FeMoCo16 in C2/m
functional: MACE-MPA-0 (machine-learned potential)
enthalpy of formation: 0.05 eV/atom